r²SCAN+rVV10 predicts that P42/mnm SnO2(110) on Pmn21 Ag3PS4(100) has a work of separation of 0.887 J/m², a shortest distance across of 2.24 Å and an interface dipole of 0.639 eV.
r²SCAN+rVV10 gives orthorhombic perovskite SrNbO3 (010) grown on fcc Cu (100) a work of separation of 1.74 J/m², a shortest distance across of 2.15 Å and a contact potential of -2.68 eV.
r²SCAN+rVV10 gives I4/mmm In(110) on Pm-3m CuAu3(110), fit 4 a work of separation of 2.38 J/m², a shortest distance across of 2.72 Å and a contact potential of -0.747 eV.
r²SCAN+rVV10 gives 3C-Ag (100) grown on hexagonal CuAlO2 (10-10) (remark: this method failed a lab check: work of separation) a work of separation of 0.785 J/m².
r²SCAN+rVV10 predicts that rhombohedral LiPb (10-11) grown on cubic Laves phase YRh2 (100) has a work of separation of 2.20 J/m², a shortest distance across of 2.61 Å and a contact potential of -0.236 eV.
r²SCAN+rVV10 gives rhombohedral MgCN2 (01-12) grown on cubic MgS (100) a work of separation of 0.386 J/m², a shortest distance across of 2.20 Å and an interface dipole of -0.870 eV.
r²SCAN+rVV10 gives bct In (101) grown on full-Heusler Co2FeSi (100), lattice match 3 a work of separation of 3.04 J/m², a shortest distance across of 2.58 Å and a contact potential of -0.316 eV.
r²SCAN+rVV10 predicts that L12-ordered CuAu3 (111) grown on hexagonal Cr2AlC (0001) has a work of separation of 4.07 J/m², a shortest distance across of 2.70 Å and a contact potential of 0.450 eV.
r²SCAN+rVV10 gives R-3m Ge4As2Te7(0001) on Fm-3m SnF3(111) a work of separation of 0.182 J/m², a shortest distance across of 3.08 Å and an interface dipole of -0.538 eV.
r²SCAN+rVV10 predicts that tetragonal Pd4S (100) grown on rhombohedral Ni3S2 (21-31) has a work of separation of 1.94 J/m², a shortest distance across of 2.25 Å and a contact potential of -0.560 eV.
r²SCAN+rVV10 gives orthorhombic Ru4Si3 (001) grown on hexagonal Zr (10-10) a work of separation of 4.38 J/m², a shortest distance across of 2.65 Å and a contact potential of 0.792 eV.
r²SCAN+rVV10 predicts that body-centered cubic Li (110) grown on D8m W5Si3 (101), lattice match 4 has a work of separation of 2.33 J/m², a shortest distance across of 2.47 Å and a contact potential of -1.40 eV.
r²SCAN+rVV10 gives TaN (10-10) [P-6m2] grown on cubic RuS2 (100) (remark: this method failed a lab check: work of separation) a work of separation of 0.646 J/m².
r²SCAN+rVV10 predicts that R3m InSe(0001) on Fm-3m PbS(111) has a work of separation of 0.270 J/m², a shortest distance across of 3.52 Å and an interface dipole of 0.551 eV.
r²SCAN+rVV10 gives cubic Li2S (111) grown on hexagonal MoTe2 (0001) a work of separation of 0.272 J/m², a shortest distance across of 3.17 Å and an interface dipole of -0.236 eV.
r²SCAN+rVV10 predicts that orthorhombic InS (010) grown on cubic MgTe2 (110) has a work of separation of 0.675 J/m², a shortest distance across of 2.43 Å and an interface dipole of 0.949 eV.
r²SCAN+rVV10 predicts that hexagonal InN (0001)A grown on trigonal Li2CeN2 (0001) has a work of separation of 2.60 J/m² and a shortest distance across of 1.95 Å.
r²SCAN+rVV10 predicts that Fd-3m SrPd2(100) on P63/mcm Zr5Ge3(10-10), fit 2 has a work of separation of 2.81 J/m², a shortest distance across of 2.49 Å and a contact potential of 0.267 eV.
r²SCAN+rVV10 gives tetragonal Ga2AsP (100) [zincblende (110)] grown on monoclinic Al2O3 (100) a work of separation of 0.313 J/m², a shortest distance across of 2.08 Å and an interface dipole of 0.247 eV.
r²SCAN+rVV10 predicts that B3 AlSb (100) grown on tetragonal SrS2 (112), lattice match 2 has a work of separation of 0.683 J/m², a shortest distance across of 2.35 Å and an interface dipole of 1.68 eV.
r²SCAN+rVV10 gives hexagonal Ta3AlC2 (0001) grown on orthorhombic AlGaN2 (010) [wurtzite (10-10)] (remark: this method failed a lab check: work of separation) a work of separation of 3.86 J/m².
r²SCAN+rVV10 gives Pm-3m RuAl(110) on F-43m VFeSb(110) (remark: this method failed a lab check: work of separation) a work of separation of 4.50 J/m².
r²SCAN+rVV10 gives tetragonal TiAl3 (001) grown on tetragonal CoPt (001) a work of separation of 5.38 J/m², a shortest distance across of 2.57 Å and a contact potential of -1.03 eV.
r²SCAN+rVV10 predicts that Pbam PbZrO3(100) on I-42d CuAlTe2(110), fit 2 has a work of separation of 0.764 J/m², a shortest distance across of 1.76 Å and an interface dipole of -0.894 eV.
r²SCAN+rVV10 gives R-3c LaCuO3(01-12) on Ibam Na3AgO2(001) (remark: this method failed a lab check: work of separation) a work of separation of 1.56 J/m².
r²SCAN+rVV10 gives bilayer LaTe2S (remark: this method failed a lab check: work of separation) a work of separation of 0.383 J/m².
r²SCAN+rVV10 gives face-centered cubic Al (111) grown on B32 LiGa (110), lattice match 3 a work of separation of 1.36 J/m², a shortest distance across of 2.63 Å and a contact potential of 0.0941 eV.
r²SCAN+rVV10 predicts that R-3m Bi(01-12) on Pmc21 ScAlN2(110) [wurtzite (10-10)] (remark: this method failed a lab check: work of separation) has a work of separation of 0.827 J/m².
r²SCAN+rVV10 gives Pnnm PtO2(100) on P-4m2 InGaP2(112) [zincblende (110)] a work of separation of 2.78 J/m², a shortest distance across of 1.61 Å and an interface dipole of 1.87 eV.
r²SCAN+rVV10 predicts that hexagonal Pd2Ge (10-10) grown on tetragonal Co2B (110) has a work of separation of 3.76 J/m², a shortest distance across of 2.38 Å and a contact potential of -0.137 eV.
r²SCAN+rVV10 gives I4/mmm La2O2Te(103) on I4/mmm Ca4As2O(101) a work of separation of 1.18 J/m², a shortest distance across of 2.21 Å and an interface dipole of 0.297 eV.
r²SCAN+rVV10 gives Pnma Ni2Si(001) on P42/mnm MgF2(100) (remark: this method failed a lab check: work of separation) a work of separation of 0.473 J/m².